Computed values

Formula; Symmetry; Case; Functional; E_strained − E_unstrained [meV/atom]; Average in-plane normal stress (+ tensile, − compressive) [GPa]
Sc3AlN4; I4/mmm; -0.5% biaxial strain in the (001) plane; PBEsol; 0.829; -2.301
rhombohedral NaH3N3C3O3Cl; R3m; -2.25% (0001) biaxial strain; r²SCAN+D4; 2.863; -1.584